Within rev-vdW-DF2, the elementary step N2O* → NO* + N* on the Rh(111) surface precovered by 2.5 Me-amd nm⁻² (1.57 nm² cell, Me-amd: N,N'-dimethylacetamidinate) is found to have a N–N distance at the transition state (breaking bond) of 1.69 Å, a modulus of the imaginary harmonic frequency of the transition structure on a rigid slab of 305 cm^-1, a Bader charge on the adsorbate in the transition state (net) of -1.07 e and a zero-point energy correction to the forward activation energy of -0.04 eV.

A surface Ge atom (bonded to 3 Ge, and to N of the adsorbate; 0.6 Å below the adsorbate-free surface's top heavy atom; one of 2 alike) beside intact adsorbed Zr(NMe2)4 on bare Ge(100), with buckled dimers (p(2×2)) (coverage 0.78 per nm²) was studied in r2SCAN on r2SCAN+rVV10 geometries, where its ground-state partial charge on Ge from Bader analysis equals 0.30 e and its final-state Bader charge of Ge, including the core-hole charge equals 0.09 e.